crystal	symmetry	method	result
RbSbF₆	R3̄	DFT (r2SCAN)	average self-force constant of Rb 29 N/m; average self-force constant of Sb 827 N/m; average self-force constant of F 158 N/m
Ba₂CuOsO₆	I4/mmm	DFT (r2SCAN)	average self-force constant of Ba 95 N/m; average self-force constant of Cu 119 N/m; average self-force constant of Os 652 N/m; average self-force constant of O 138 N/m
YCuS2	P2/m	DFT (r2SCAN)	average self-force constant of Y 141 N/m; average self-force constant of Cu 52 N/m; average self-force constant of S 124 N/m
PtAu₂F₈	P1̄	r²SCAN+rVV10	average self-force constant of Pt 831 N/m; average self-force constant of Au 325 N/m; average self-force constant of F 153 N/m
CaCoGe2O6	C2/c	r²SCAN+U	average self-force constant of Ca 120 N/m; average self-force constant of Co 172 N/m; average self-force constant of Ge 575 N/m; average self-force constant of O 253 N/m
RbNd₂CuS₄	Cmcm	DFT (r2SCAN)	average self-force constant of Rb 35 N/m; average self-force constant of Nd 127 N/m; average self-force constant of Cu 50 N/m; average self-force constant of S 102 N/m
Co₇NiSi₁₆	Fm3̄m	DFT (r2SCAN)	average self-force constant of Co 251 N/m; average self-force constant of Ni 212 N/m; average self-force constant of Si 178 N/m
SrAg5	P6/mmm	DFT (r2SCAN)	average self-force constant of Sr 44 N/m; average self-force constant of Ag 76 N/m
Lu₂O₃	R3̄c	DFT (r2SCAN)	average self-force constant of Lu 255 N/m; average self-force constant of O 175 N/m
Lu₆IrO₁₂	R3̄	DFT (r2SCAN)	average self-force constant of Lu 242 N/m; average self-force constant of Ir 691 N/m; average self-force constant of O 197 N/m
La₃BiO₃	C2/m	DFT (r2SCAN)	average self-force constant of La 150 N/m; average self-force constant of Bi 75 N/m; average self-force constant of O 101 N/m
Mg(XeF2)2(AsF6)2	Pbam	r²SCAN+rVV10	average self-force constant of Mg 171 N/m; average self-force constant of As 840 N/m; average self-force constant of Xe 214 N/m; average self-force constant of F 175 N/m
YCrIrO₆	P3̄1c	r²SCAN+U	average self-force constant of Y 149 N/m; average self-force constant of Cr 322 N/m; average self-force constant of Ir 717 N/m; average self-force constant of O 212 N/m
MgCdS2	P-4m2	DFT (r2SCAN)	average self-force constant of Mg 109 N/m; average self-force constant of Cd 98 N/m; average self-force constant of S 126 N/m
BeP₂N₄	R3̄	DFT (r2SCAN)	average self-force constant of Be 225 N/m; average self-force constant of P 785 N/m; average self-force constant of N 479 N/m
double perovskite La₂MgSnO₆	-	DFT (r2SCAN)	average self-force constant of La 185 N/m; average self-force constant of Mg 167 N/m; average self-force constant of Sn 456 N/m; average self-force constant of O 168 N/m